Relaxed structures from a DFT study of an As dangling bond (backed by two Ga) near the interface of Al2O3 on As-terminated GaAs(001)

They can include metastable forms and reference structures, such as a clean host or a free molecule. Learned potentials proposed many of the starting structures, and made any amorphous part.

A reaction's end (Al56As56Ga48H6O79), relaxed in r2SCAN:
245
Lattice="11.3358 0 0 0 11.3358 0 -0.0883 -0.3394 31.3893" pbc="T T T"
As 9.628 3.446 0.05
As 3.65 3.516 0.255
As 1.142 6.521 0.276
As 7.545 7.285 0.306
As 0.886 0.39 0.38
H 0.074 5.464 0.503
As 10.342 10.005 0.558
As 4.864 10.136 0.738
As 6.574 0.572 0.922
Ga 8.585 5.263 1.396
Ga 11.172 2.502 1.622
Ga 5.39 2.665 1.749
Ga 2.719 5.253 1.692
Ga 0.051 8.053 1.817
Ga 5.908 8.16 1.873
Ga 2.767 11.005 1.886
Ga 8.59 10.922 2.08
As 7.084 3.956 3.003
As 4.248 6.723 3.046
As 9.85 6.661 3.119
As 1.328 3.832 3.15
As 9.949 1.146 3.293
As 4.136 1.152 3.281
As 1.454 9.47 3.252
As 7.154 9.519 3.447
Ga 5.661 5.312 4.494
Ga 8.422 2.555 4.575
Ga 11.282 5.277 4.556
Ga 2.881 8.054 4.615
Ga 0.014 10.956 4.631
Ga 2.723 2.528 4.68
Ga 8.559 8.026 4.713
Ga 5.617 11.021 4.658
As 7.063 1.099 6.021
As 4.237 3.935 5.991
As 9.865 3.908 6.027
As 1.407 6.665 5.995
As 7.038 6.666 6.041
As 4.227 9.543 6.033
As 9.948 9.53 6.049
As 1.385 1.039 6.075
Ga 5.633 2.506 7.42
Ga 11.278 2.463 7.444
Ga 0.029 8.107 7.432
Ga 5.655 8.137 7.442
Ga 8.491 10.973 7.421
Ga 2.821 5.3 7.451
Ga 8.462 5.287 7.471
Ga 2.817 10.958 7.471
As 4.245 1.072 8.844
As 9.908 6.72 8.838
As 7.078 9.556 8.848
As 9.886 1.043 8.871
As 1.388 3.87 8.85
As 7.046 3.874 8.874
As 4.23 6.732 8.865
As 1.406 9.521 8.868
Ga 2.816 2.464 10.275
Ga 8.469 2.465 10.285
Ga 5.648 5.316 10.276
Ga 11.301 5.292 10.259
Ga 2.816 8.128 10.3
Ga 8.496 8.125 10.265
Ga 11.305 10.926 10.266
Ga 5.676 11.005 10.258
As 1.398 1.009 11.649
As 7.091 1.053 11.722
As 4.226 3.918 11.687
As 9.85 3.924 11.688
As 1.384 6.684 11.691
As 7.101 6.693 11.695
As 9.881 9.526 11.709
As 4.248 9.589 11.65
Ga 11.267 2.434 12.98
Ga 5.692 8.178 13.01
Ga 5.699 2.552 13.082
Ga 2.786 5.285 13.145
Ga 11.265 8.051 13.103
Ga 2.838 10.976 13.105
Ga 8.468 5.304 13.233
Ga 8.494 10.952 13.163
As 4.275 1.15 14.439
As 1.34 3.751 14.437
As 4.275 6.817 14.444
As 1.387 9.472 14.437
As 9.97 1.054 14.49
As 7.061 9.477 14.534
As 7.047 3.869 14.672
As 9.923 6.697 14.674
Ga 5.647 11.012 15.802
Ga 2.814 2.458 15.935
Ga 2.83 8.16 15.905
Ga 0.131 10.969 15.877
Ga 8.575 2.367 16.04
Ga 11.202 4.984 15.958
Ga 5.518 5.379 15.961
Ga 8.555 8.225 16.099
As 1.936 6.034 16.999
As 9.6 10.143 17.119
As 3.696 10.188 17.144
As 1.863 0.616 17.365
As 3.731 4.321 17.351
As 7.057 0.803 17.456
As 7.052 6.78 17.473
H 5.807 1.748 17.565
As 10.053 3.573 17.558
H 6.946 3.07 17.801
H 5.956 4.114 18.385
H 1.519 6.273 18.433
O 6.88 3.794 18.458
Al 8.509 5.135 18.695
Al 10.021 9.874 19.405
Al 4.232 10.341 19.496
O 9.682 6.107 19.665
Al 6.366 7.474 19.679
O 10.875 8.356 19.941
O 5.059 8.818 20.014
O 5.292 0.373 20.111
O 8.406 10.195 20.117
O 2.2 7.537 20.21
O 2.566 10.36 20.184
Al 7.251 0.175 20.295
O 2.695 2.013 20.306
O 5.074 6.327 20.341
Al 1.449 0.604 20.434
O 8.152 4.481 20.438
Al 1.166 9.109 20.384
O 0.05 10.682 20.394
O 8.198 1.681 20.552
O 0.231 1.993 20.615
O 5.38 3.325 20.554
O 0.33 4.67 20.642
Al 4.399 1.851 20.654
Al 3.914 7.628 20.66
Al 7.164 3.143 20.84
O 2.809 4.719 20.788
Al 1.526 5.952 20.785
O 7.721 7.796 20.758
Al 9.568 7.436 20.877
Al 1.505 3.307 20.952
Al 9.875 4.806 20.974
Al 4.546 4.828 21.184
Al 9.951 1.704 21.295
Al 7.863 9.262 21.845
O 9.715 3.284 22.126
O 9.59 8.931 22.136
O 7.197 10.947 22.123
O 9.775 6.13 22.183
O 1.044 9.088 22.162
O 1.727 0.631 22.305
O 4.372 1.684 22.419
O 3.741 7.792 22.392
Al 10.909 10.15 22.392
O 10.104 0.424 22.491
O 1.335 6.401 22.511
O 6.96 2.879 22.647
O 1.482 3.465 22.897
O 4.812 4.96 22.854
Al 3.342 0.365 23.037
Al 2.065 7.952 23.008
O 4.163 10.265 23.014
O 6.693 8.546 23.168
Al 4.945 8.806 23.253
Al 8.55 3.072 23.436
Al 1.334 1.829 23.596
Al 5.518 2.359 23.568
Al 1.317 5.089 23.702
Al 7.558 0.191 23.762
Al 9.538 5.956 23.892
O 11.216 10.37 24.19
O 8.625 1.554 24.261
O 6.044 0.839 24.433
O 8.497 4.53 24.378
O 2.72 1.116 24.52
O 8.749 7.401 24.471
Al 10.055 0.432 24.568
O -0.042 1.828 24.638
Al 4.615 5.12 24.579
O 11.098 5.381 24.641
O 2.722 5.629 24.632
O 8.684 10.411 24.583
O 2.067 8.527 24.666
Al 6.756 7.667 24.819
O 4.949 3.342 24.87
O 4.929 8.217 24.92
O 6.311 5.956 25.091
Al 9.122 8.884 25.364
Al 0.78 9.549 25.404
Al 3.502 8.959 25.796
Al 7.522 4.906 25.859
O 4.232 10.555 26.013
Al 5.618 0.283 26.07
Al 2.843 0.538 26.21
O 7.568 8.532 26.274
O 10.736 8.755 26.291
Al -0.014 1.995 26.426
Al 2.72 6.001 26.409
O 1.867 10.38 26.436
O 10.301 0.523 26.521
O 4.154 5.02 26.477
Al 10.824 5.114 26.452
O 9.021 5.633 26.636
Al 4.744 3.371 26.675
O 4.483 1.505 26.821
O 1.72 1.896 26.825
O 6.564 3.802 26.936
O 7.014 0.011 26.976
O 10.614 3.479 26.984
O 1.111 5.611 26.99
O 3.161 7.663 26.966
Al 7.709 8.402 27.999
Al 11.122 8.684 28.109
Al 10.333 0.316 28.293
O 3.761 3.14 28.409
Al 8.849 5.659 28.419
O 7.425 6.733 28.492
Al 1.75 2.369 28.571
O 9.409 8.597 28.618
Al 6.956 0.128 28.691
Al 4.455 1.397 28.748
O 11.217 1.774 28.722
Al 6.813 3.564 28.718
O 1.043 7.622 28.693
O 0.189 10.337 28.681
O 10.547 5.504 28.768
Al 2.962 7.704 28.759
O 8.475 4.02 28.879
Al 1.039 5.739 28.925
O 5.146 -0.243 29.003
O 6.244 1.924 28.995
O 8.815 0.006 29.145
O 2.671 0.881 29.055
Al 10.556 3.544 29.09
O 2.913 5.89 29.055
O 1.082 3.893 29.165
O 4.846 7.783 29.286
O 7.114 9.523 29.253
O 5.663 4.853 29.374
O 2.95 9.424 29.374
Al 1.757 10.74 29.548
Al 3.908 4.481 29.612
Al 6.108 6.558 29.734
Al 4.764 9.539 29.739
Al 8.813 9.71 29.972
H 6.866 0.402 30.854

A reaction's end (Al56As56Ga48H6O79), relaxed in r2SCAN:
245
Lattice="11.3358 0 0 0 11.3358 0 -0.0883 -0.3394 31.3893" pbc="T T T"
As 9.624 3.447 0.054
As 3.646 3.521 0.262
As 1.139 6.525 0.278
As 7.531 7.276 0.311
As 0.879 0.384 0.381
H 0.07 5.467 0.503
As 10.331 10.004 0.564
As 4.854 10.133 0.74
As 6.564 0.569 0.924
Ga 8.577 5.26 1.4
Ga 11.166 2.501 1.623
Ga 2.712 5.256 1.695
Ga 5.382 2.663 1.754
Ga 0.042 8.053 1.821
Ga 5.897 8.157 1.876
Ga 2.757 11.003 1.891
Ga 8.58 10.923 2.082
As 7.074 3.955 3.013
As 4.238 6.724 3.056
As 9.841 6.662 3.126
As 1.32 3.835 3.155
As 9.94 1.147 3.298
As 4.127 1.152 3.288
As 1.442 9.472 3.262
As 7.145 9.519 3.45
Ga 5.651 5.314 4.501
Ga 8.416 2.555 4.581
Ga 11.274 5.279 4.56
Ga 2.871 8.057 4.624
Ga 0.002 10.96 4.639
Ga 2.713 2.531 4.685
Ga 8.549 8.029 4.719
Ga 5.61 11.021 4.663
As 7.057 1.098 6.031
As 4.225 3.939 6.003
As 9.858 3.911 6.035
As 1.396 6.668 6.006
As 4.218 9.548 6.042
As 1.373 1.046 6.084
As 7.027 6.67 6.05
As 9.934 9.536 6.06
Ga 5.625 2.507 7.423
Ga 0.017 8.113 7.437
Ga 8.48 10.976 7.442
Ga 11.27 2.471 7.456
Ga 2.809 5.306 7.465
Ga 8.452 5.291 7.475
Ga 5.643 8.141 7.452
Ga 2.808 10.965 7.475
As 9.895 6.727 8.845
As 4.237 1.077 8.851
As 9.88 1.053 8.889
As 1.377 3.878 8.871
As 7.035 3.877 8.877
As 4.217 6.741 8.882
As 1.395 9.531 8.871
As 7.059 9.559 8.87
Ga 2.82 2.475 10.284
Ga 8.452 2.473 10.296
Ga 5.639 5.316 10.278
Ga 11.283 5.307 10.273
Ga 2.797 8.145 10.311
Ga 8.481 8.124 10.276
Ga -0.027 10.939 10.278
Ga 5.652 11.009 10.278
As 1.421 1.012 11.667
As 7.07 1.06 11.734
As 4.227 3.926 11.705
As 9.827 3.94 11.701
As 1.371 6.701 11.705
As 7.089 6.681 11.708
As 9.873 9.536 11.705
As 4.214 9.602 11.685
Ga 11.287 2.459 12.95
Ga 5.651 8.152 13.001
Ga 5.694 2.561 13.111
Ga 2.785 5.307 13.149
Ga 11.249 8.074 13.108
Ga 2.842 11.001 13.182
Ga 8.487 10.956 13.153
Ga 8.434 5.293 13.274
As 9.931 1.127 14.438
As 1.321 3.79 14.418
As 4.304 1.183 14.525
As 4.262 6.819 14.477
As 1.324 9.503 14.488
As 7.009 9.486 14.499
As 7.021 3.852 14.74
As 9.899 6.725 14.679
Ga 0.065 11.107 15.838
Ga 2.766 2.521 15.947
Ga 2.827 8.208 15.917
Ga 5.747 11.057 15.887
Ga 11.193 5.019 15.955
Ga 5.469 5.354 16.026
Ga 8.398 8.154 16.048
Ga 8.617 2.406 16.108
As 1.885 6.11 16.98
As 9.467 10.149 17.114
As 3.715 10.231 17.147
As 7.596 0.476 17.422
As 1.823 0.641 17.368
As 3.629 4.392 17.403
As 7.055 6.658 17.509
As 10.157 3.566 17.562
H 5.269 1.692 17.925
H 4.675 2.15 17.884
H 6.336 3.61 18.221
H 1.418 6.351 18.395
O 7.165 3.527 18.7
Al 8.486 4.969 18.767
Al 10.002 9.89 19.449
Al 4.258 10.326 19.507
O 9.691 6.057 19.648
Al 6.371 7.431 19.691
O 10.865 8.359 19.865
O 5.068 8.794 20.003
O 5.349 0.357 20.102
O 8.399 10.155 20.142
O 2.201 7.516 20.202
O 2.58 10.341 20.178
O 2.711 1.975 20.293
O 5.076 6.311 20.35
Al 7.287 0.158 20.368
Al 1.464 0.586 20.444
Al 1.169 9.091 20.367
O 0.064 10.669 20.363
O 5.336 3.309 20.524
O 8.262 1.645 20.551
O 0.256 1.972 20.613
Al 7.16 3.136 20.55
O 8.204 4.497 20.591
O 0.36 4.649 20.637
Al 4.414 1.825 20.657
Al 3.917 7.61 20.657
O 2.824 4.696 20.788
Al 1.55 5.926 20.796
Al 9.577 7.398 20.836
O 7.733 7.762 20.753
Al 1.531 3.285 20.946
Al 9.921 4.791 21.01
Al 4.562 4.799 21.178
Al 9.98 1.699 21.31
Al 7.875 9.216 21.86
O 9.612 8.905 22.11
O 1.042 9.061 22.144
O 7.211 10.906 22.144
O 9.799 3.265 22.157
O 9.843 6.146 22.182
O 1.737 0.598 22.309
O 4.364 1.656 22.415
O 3.742 7.782 22.387
Al 10.918 10.118 22.411
O 10.136 0.397 22.488
O 6.945 2.819 22.545
O 1.355 6.381 22.515
O 1.505 3.443 22.895
O 4.808 4.95 22.85
Al 3.354 0.341 23.046
Al 2.07 7.938 23.008
O 4.184 10.246 23.002
O 6.701 8.504 23.162
Al 4.957 8.782 23.249
Al 8.504 3.067 23.342
Al 5.54 2.355 23.522
Al 1.344 1.808 23.59
Al 1.326 5.065 23.702
Al 7.559 0.193 23.766
Al 9.544 5.935 23.878
O 8.63 1.559 24.219
O 11.211 10.337 24.199
O 8.48 4.513 24.328
O 6.039 0.828 24.424
Al 10.055 0.429 24.547
O 2.722 1.092 24.523
O 8.76 7.386 24.465
O -0.027 1.8 24.637
Al 4.62 5.096 24.571
O 11.101 5.354 24.637
O 2.726 5.613 24.635
O 8.685 10.404 24.58
O 2.077 8.528 24.663
Al 6.77 7.638 24.817
O 4.972 3.321 24.851
O 4.942 8.197 24.916
O 6.311 5.934 25.093
Al 9.129 8.875 25.358
Al 0.784 9.535 25.418
Al 7.524 4.864 25.825
Al 3.52 8.927 25.79
O 4.222 10.533 26.008
Al 5.61 0.264 26.054
Al 2.834 0.52 26.213
O 7.578 8.512 26.271
O 10.738 8.735 26.296
Al -0.012 1.975 26.418
Al 10.826 5.088 26.441
Al 2.726 5.972 26.411
O 10.295 0.513 26.52
O 4.157 4.986 26.474
O 1.848 10.378 26.457
O 9.016 5.593 26.613
Al 4.755 3.34 26.655
O 4.479 1.484 26.817
O 1.719 1.883 26.829
O 6.571 3.772 26.925
O 7.001 -0.013 26.966
O 10.62 3.457 26.988
O 1.113 5.589 26.986
O 3.166 7.639 26.962
Al 7.713 8.385 27.997
Al 11.12 8.668 28.112
Al 10.329 0.304 28.29
O 3.758 3.116 28.412
Al 8.845 5.631 28.395
O 7.431 6.715 28.491
Al 1.75 2.356 28.574
O 9.409 8.584 28.622
Al 6.95 0.108 28.68
Al 4.452 1.378 28.742
O 11.215 1.757 28.735
Al 6.814 3.542 28.706
O 1.043 7.604 28.688
O 0.18 10.321 28.69
O 10.542 5.491 28.752
Al 2.959 7.686 28.756
O 8.477 3.995 28.872
Al 1.035 5.721 28.912
O 5.142 -0.262 29.002
O 6.242 1.903 28.989
O 2.912 5.871 29.048
O 8.808 -0.005 29.14
O 2.669 0.864 29.059
Al 10.553 3.526 29.079
O 1.077 3.879 29.167
O 7.113 9.507 29.25
O 4.844 7.766 29.287
O 5.666 4.835 29.365
O 2.945 9.405 29.375
Al 1.753 10.724 29.544
Al 3.91 4.464 29.603
Al 6.109 6.54 29.729
Al 4.758 9.522 29.739
Al 8.811 9.701 29.967
H 6.853 0.4 30.857

A reaction's end (Al56As56Ga48H6O79), relaxed in r2SCAN:
245
Lattice="11.3358 0 0 0 11.3358 0 -0.0883 -0.3394 31.3893" pbc="T T T"
As 9.626 3.462 0.052
As 3.641 3.522 0.267
As 1.123 6.524 0.273
As 7.544 7.3 0.309
As 0.874 0.396 0.384
H 0.057 5.467 0.51
As 10.327 10.014 0.553
As 4.858 10.144 0.74
As 6.568 0.58 0.923
Ga 8.579 5.273 1.4
Ga 11.165 2.509 1.624
Ga 2.707 5.262 1.695
Ga 5.383 2.67 1.756
Ga 0.039 8.06 1.815
Ga 5.901 8.168 1.875
Ga 2.76 11.01 1.887
Ga 8.58 10.929 2.081
As 7.078 3.961 3.006
As 4.242 6.728 3.047
As 9.844 6.667 3.123
As 1.32 3.838 3.154
As 4.13 1.155 3.285
As 9.943 1.15 3.295
As 1.447 9.473 3.251
As 7.149 9.524 3.45
Ga 5.654 5.316 4.496
Ga 8.417 2.559 4.577
Ga 11.276 5.281 4.56
Ga 2.875 8.058 4.616
Ga 0.009 10.959 4.632
Ga 2.717 2.531 4.683
Ga 8.553 8.03 4.717
Ga 5.611 11.023 4.661
As 7.06 1.101 6.023
As 4.234 3.936 5.994
As 9.862 3.909 6.03
As 1.404 6.666 5.998
As 7.034 6.667 6.044
As 4.223 9.544 6.035
As 1.381 1.04 6.078
As 9.946 9.532 6.052
Ga 5.631 2.506 7.423
Ga 11.275 2.462 7.447
Ga 0.026 8.108 7.434
Ga 5.651 8.136 7.445
Ga 8.488 10.973 7.423
Ga 2.818 5.3 7.454
Ga 8.458 5.287 7.473
Ga 2.814 10.958 7.473
As 4.245 1.069 8.847
As 9.908 6.718 8.84
As 9.885 1.041 8.874
As 1.388 3.868 8.853
As 7.045 3.872 8.878
As 4.229 6.729 8.868
As 1.406 9.519 8.871
As 7.077 9.553 8.85
Ga 2.817 2.461 10.276
Ga 8.469 2.462 10.289
Ga 5.649 5.312 10.277
Ga 11.301 5.289 10.262
Ga 2.815 8.125 10.304
Ga 8.496 8.122 10.266
Ga 11.304 10.923 10.268
Ga 5.676 11.002 10.261
As 1.4 1.004 11.65
As 7.093 1.047 11.726
As 4.229 3.912 11.689
As 9.852 3.919 11.692
As 1.385 6.677 11.696
As 7.103 6.687 11.697
As 9.883 9.521 11.71
As 4.251 9.583 11.654
Ga 11.272 2.428 12.983
Ga 5.695 8.169 13.013
Ga 5.701 2.545 13.086
Ga 2.792 5.279 13.147
Ga 11.265 8.045 13.106
Ga 2.84 10.97 13.106
Ga 8.47 5.298 13.236
Ga 8.498 10.944 13.166
As 4.278 1.142 14.443
As 1.349 3.743 14.439
As 4.283 6.805 14.449
As 1.393 9.461 14.436
As 9.978 1.044 14.491
As 7.066 9.465 14.537
As 7.052 3.86 14.676
As 9.924 6.691 14.679
Ga 5.65 10.999 15.8
Ga 2.817 2.446 15.943
Ga 2.837 8.151 15.905
Ga 0.139 10.956 15.877
Ga 8.585 2.357 16.038
Ga 11.212 4.979 15.954
Ga 5.522 5.364 15.97
Ga 8.556 8.216 16.11
As 1.941 6.03 17.004
As 9.612 10.131 17.125
As 3.707 10.17 17.145
As 1.87 0.599 17.366
As 3.734 4.313 17.36
As 7.064 0.784 17.451
As 7.051 6.764 17.494
H 5.811 1.726 17.561
As 10.07 3.566 17.553
H 7.004 3.032 17.804
H 5.989 4.056 18.378
H 1.523 6.274 18.437
O 6.916 3.751 18.465
Al 8.546 5.141 18.691
Al 10.037 9.863 19.41
Al 4.242 10.299 19.502
O 9.709 6.112 19.671
Al 6.385 7.439 19.717
O 10.897 8.348 19.95
O 5.061 8.771 20.031
O 5.301 0.336 20.099
O 8.42 10.176 20.118
O 2.226 7.521 20.233
O 2.573 10.344 20.176
Al 7.267 0.157 20.291
O 2.7 2.006 20.278
Al 1.463 0.593 20.433
O 8.176 4.482 20.421
O 5.114 6.284 20.438
Al 1.185 9.099 20.392
O 0.062 10.674 20.403
O 8.228 1.663 20.519
O 5.394 3.285 20.497
Al 4.405 1.815 20.62
O 0.245 1.983 20.608
O 0.348 4.661 20.634
Al 3.933 7.585 20.704
Al 7.189 3.126 20.77
O 2.826 4.713 20.811
Al 1.536 5.942 20.797
O 7.739 7.784 20.783
Al 1.514 3.293 20.948
Al 9.586 7.435 20.891
Al 9.893 4.804 20.976
Al 4.561 4.749 21.183
Al 9.966 1.699 21.285
Al 7.874 9.263 21.863
O 9.737 3.283 22.112
O 9.604 8.929 22.143
O 7.202 10.948 22.113
O 9.791 6.124 22.191
O 1.06 9.082 22.17
O 1.75 0.63 22.3
O 4.365 1.707 22.385
O 3.761 7.736 22.44
Al 10.924 10.148 22.389
O 10.122 0.425 22.487
O 1.335 6.393 22.52
O 6.988 2.892 22.58
O 1.481 3.463 22.895
O 4.838 4.598 22.884
Al 3.378 0.39 23.045
Al 2.069 7.942 23.022
O 4.135 10.253 22.961
O 6.683 8.546 23.17
Al 4.94 8.821 23.27
Al 8.549 3.085 23.403
Al 5.451 2.591 23.466
Al 1.333 1.821 23.582
Al 7.51 0.249 23.748
Al 1.31 5.08 23.71
Al 9.537 5.962 23.902
O 8.625 1.575 24.239
O 11.201 10.362 24.193
O 6.006 0.94 24.378
O 8.481 4.537 24.358
Al 10.036 0.437 24.538
O 2.72 1.136 24.517
O 8.742 7.412 24.468
O -0.045 1.824 24.622
Al 4.601 5.079 24.61
O 2.751 5.62 24.61
O 8.65 10.437 24.561
O 11.097 5.385 24.656
O 2.057 8.514 24.678
Al 6.742 7.679 24.824
O 4.925 8.247 24.939
O 4.948 3.333 24.954
O 6.284 5.952 25.047
Al 9.109 8.912 25.345
Al 0.773 9.548 25.406
Al 7.502 4.904 25.842
Al 3.487 9.004 25.811
Al 5.607 0.365 26.012
O 4.24 10.599 25.964
Al 2.846 0.557 26.205
O 7.564 8.543 26.27
O 10.723 8.767 26.292
Al -0.025 2 26.402
Al 2.726 6.034 26.396
O 1.894 10.368 26.421
O 10.295 0.53 26.512
O 4.148 5.047 26.503
Al 10.82 5.128 26.48
O 8.996 5.631 26.616
Al 4.731 3.391 26.731
O 4.458 1.522 26.846
O 1.702 1.891 26.83
O 6.986 0.062 26.942
O 10.611 3.48 26.979
O 6.559 3.837 26.963
O 1.127 5.62 26.978
O 3.162 7.688 26.972
Al 7.704 8.409 27.993
Al 11.112 8.693 28.11
Al 10.325 0.325 28.283
O 3.756 3.159 28.429
Al 8.834 5.667 28.397
O 7.415 6.742 28.489
Al 1.721 2.371 28.576
O 9.4 8.607 28.62
Al 6.94 0.145 28.658
O 11.2 1.78 28.737
Al 6.815 3.577 28.737
O 10.545 5.524 28.698
O 1.037 7.631 28.69
O 0.186 10.348 28.672
Al 4.442 1.406 28.756
Al 2.959 7.716 28.766
O 8.483 4.03 28.885
Al 1.04 5.748 28.916
O 5.139 -0.231 29.005
O 6.236 1.938 28.998
O 8.799 0.017 29.124
O 2.657 0.895 29.068
Al 10.539 3.548 29.078
O 2.909 5.905 29.077
O 1.063 3.905 29.158
O 7.101 9.537 29.235
O 4.841 7.793 29.292
O 5.661 4.864 29.396
O 2.945 9.436 29.378
Al 3.904 4.496 29.634
Al 1.748 10.749 29.554
Al 6.105 6.572 29.741
Al 4.762 9.55 29.74
Al 8.797 9.729 29.963
H 6.858 0.408 30.857

A reaction's end (Al56As56Ga48H6O79), relaxed in r2SCAN:
245
Lattice="11.3358 0 0 0 11.3358 0 -0.0883 -0.3394 31.3893" pbc="T T T"
As 9.621 3.468 0.06
As 3.635 3.529 0.276
As 1.12 6.532 0.277
As 7.531 7.297 0.317
As 0.867 0.393 0.387
H 0.054 5.474 0.512
As 10.317 10.016 0.562
As 4.848 10.145 0.744
As 6.557 0.581 0.928
Ga 8.571 5.276 1.408
Ga 11.158 2.513 1.629
Ga 2.699 5.269 1.699
Ga 5.374 2.673 1.762
Ga 0.031 8.063 1.821
Ga 5.891 8.17 1.88
Ga 2.75 11.012 1.895
Ga 8.57 10.934 2.086
As 7.069 3.965 3.017
As 4.231 6.735 3.058
As 9.835 6.673 3.134
As 1.313 3.845 3.161
As 4.12 1.159 3.294
As 9.933 1.156 3.302
As 1.435 9.479 3.263
As 7.139 9.529 3.456
Ga 5.644 5.323 4.505
Ga 8.41 2.564 4.585
Ga 11.268 5.288 4.567
Ga 2.865 8.066 4.626
Ga -0.004 10.968 4.643
Ga 2.707 2.54 4.69
Ga 8.542 8.038 4.725
Ga 5.604 11.029 4.669
As 7.054 1.105 6.035
As 4.221 3.946 6.008
As 9.854 3.918 6.04
As 1.393 6.675 6.01
As 4.213 9.554 6.046
As 1.369 1.052 6.088
As 7.022 6.677 6.055
As 9.93 9.543 6.065
Ga 5.622 2.513 7.427
Ga 0.014 8.12 7.442
Ga 8.477 10.982 7.446
Ga 11.266 2.477 7.46
Ga 2.806 5.313 7.47
Ga 8.448 5.297 7.479
Ga 5.638 8.147 7.457
Ga 2.804 10.971 7.479
As 9.894 6.731 8.849
As 4.236 1.081 8.855
As 9.878 1.057 8.894
As 1.375 3.882 8.876
As 7.034 3.881 8.882
As 4.215 6.746 8.887
As 1.394 9.535 8.876
As 7.057 9.563 8.873
Ga 2.82 2.478 10.288
Ga 8.451 2.476 10.302
Ga 5.639 5.319 10.282
Ga 11.282 5.31 10.278
Ga 2.795 8.148 10.316
Ga 8.48 8.127 10.279
Ga -0.028 10.943 10.282
Ga 5.651 11.013 10.283
As 1.423 1.014 11.671
As 7.07 1.062 11.74
As 4.229 3.927 11.708
As 9.827 3.942 11.707
As 1.371 6.701 11.71
As 7.09 6.683 11.712
As 9.873 9.538 11.708
As 4.215 9.604 11.69
Ga 11.289 2.461 12.955
Ga 5.654 8.153 13.005
Ga 5.696 2.562 13.118
Ga 11.247 8.075 13.111
Ga 2.789 5.307 13.151
Ga 2.844 11.004 13.186
Ga 8.489 10.956 13.158
Ga 8.434 5.294 13.28
As 9.936 1.125 14.441
As 1.328 3.79 14.421
As 4.307 1.184 14.532
As 4.267 6.816 14.481
As 1.327 9.5 14.487
As 7.013 9.483 14.504
As 7.025 3.851 14.749
As 9.898 6.726 14.685
Ga 0.071 11.103 15.837
Ga 2.832 8.208 15.915
Ga 5.753 11.054 15.891
Ga 2.765 2.518 15.956
Ga 11.2 5.022 15.952
Ga 5.471 5.352 16.034
Ga 8.628 2.404 16.115
Ga 8.397 8.154 16.06
As 1.885 6.116 16.983
As 9.477 10.145 17.119
As 3.724 10.219 17.148
As 7.604 0.47 17.424
As 1.828 0.63 17.37
As 3.627 4.397 17.413
As 7.053 6.654 17.527
As 10.178 3.564 17.558
H 5.269 1.678 17.92
H 4.684 2.147 17.875
H 6.37 3.589 18.193
H 1.416 6.363 18.397
O 7.197 3.514 18.673
Al 8.508 4.969 18.758
Al 10.014 9.879 19.454
Al 4.261 10.281 19.511
O 9.705 6.061 19.652
Al 6.385 7.397 19.728
O 10.883 8.349 19.871
O 5.064 8.744 20.02
O 5.352 0.317 20.086
O 8.408 10.134 20.141
O 2.223 7.496 20.226
O 2.58 10.321 20.167
O 2.712 1.967 20.266
Al 7.299 0.14 20.358
Al 1.475 0.572 20.448
O 5.113 6.267 20.45
Al 1.184 9.078 20.374
O 0.07 10.658 20.379
O 8.285 1.625 20.527
Al 7.187 3.116 20.522
O 5.353 3.265 20.46
Al 4.418 1.788 20.617
O 0.266 1.959 20.611
O 8.218 4.489 20.568
O 0.372 4.638 20.627
Al 3.933 7.565 20.702
O 2.838 4.689 20.815
Al 1.555 5.914 20.806
Al 9.587 7.395 20.849
O 7.743 7.75 20.781
Al 1.535 3.269 20.943
Al 9.931 4.787 21.007
Al 4.576 4.716 21.168
Al 9.988 1.692 21.304
Al 7.88 9.217 21.879
O 9.811 3.263 22.145
O 9.621 8.901 22.114
O 1.054 9.05 22.15
O 7.211 10.906 22.133
O 9.85 6.136 22.189
O 1.764 0.596 22.305
O 4.36 1.686 22.378
O 3.76 7.72 22.437
Al 10.929 10.114 22.406
O 10.15 0.395 22.487
O 6.974 2.834 22.484
O 1.35 6.369 22.523
O 1.5 3.438 22.894
O 4.842 4.556 22.876
O 4.148 10.232 22.942
Al 2.07 7.923 23.02
Al 3.397 0.372 23.058
O 6.685 8.506 23.167
Al 8.506 3.076 23.32
Al 4.945 8.799 23.268
Al 5.46 2.618 23.409
Al 1.342 1.797 23.578
Al 1.315 5.053 23.709
Al 7.504 0.249 23.751
Al 9.54 5.941 23.888
O 8.627 1.575 24.2
O 11.193 10.325 24.201
O 8.461 4.52 24.311
O 5.996 0.916 24.372
Al 10.032 0.428 24.516
O 2.723 1.114 24.522
O 8.75 7.397 24.462
O -0.033 1.791 24.619
Al 4.604 5.052 24.604
O 2.757 5.598 24.607
O 8.649 10.427 24.558
O 11.098 5.357 24.651
O 2.06 8.501 24.674
Al 6.748 7.654 24.825
O 4.976 3.31 24.941
O 4.929 8.231 24.939
O 6.28 5.931 25.043
Al 9.113 8.901 25.34
Al 0.773 9.525 25.416
Al 7.501 4.864 25.81
Al 3.491 8.98 25.81
Al 5.604 0.346 25.999
O 4.235 10.579 25.963
Al 2.842 0.534 26.208
O 7.57 8.522 26.269
O 10.721 8.746 26.299
Al -0.024 1.977 26.391
Al 2.732 6.008 26.393
O 1.89 10.346 26.431
O 10.289 0.516 26.515
O 4.149 5.014 26.499
Al 10.821 5.102 26.47
O 8.989 5.591 26.594
Al 4.741 3.362 26.717
O 4.455 1.501 26.843
O 1.697 1.866 26.837
O 6.978 0.04 26.939
O 10.618 3.456 26.98
O 6.565 3.813 26.958
O 1.13 5.598 26.97
O 3.165 7.664 26.97
Al 7.707 8.395 27.993
Al 11.109 8.677 28.114
Al 10.32 0.313 28.283
O 3.76 3.138 28.431
Al 8.829 5.64 28.373
O 7.422 6.726 28.49
Al 1.712 2.351 28.582
O 9.399 8.596 28.627
Al 6.935 0.128 28.653
Al 6.816 3.557 28.73
O 10.541 5.511 28.677
O 1.037 7.613 28.685
O 0.181 10.333 28.679
Al 4.439 1.389 28.752
O 11.194 1.763 28.756
Al 2.956 7.698 28.764
O 8.487 4.006 28.88
Al 1.038 5.73 28.9
O 5.135 -0.247 29.007
O 6.236 1.919 28.996
O 8.793 0.005 29.125
O 2.655 0.88 29.078
Al 10.534 3.531 29.071
O 2.906 5.886 29.073
O 1.058 3.891 29.159
O 7.098 9.521 29.236
O 4.84 7.777 29.295
O 5.666 4.848 29.393
O 2.941 9.418 29.381
Al 3.907 4.481 29.627
Al 1.745 10.733 29.556
Al 6.107 6.557 29.739
Al 4.758 9.535 29.741
Al 8.793 9.719 29.964
H 6.846 0.41 30.862
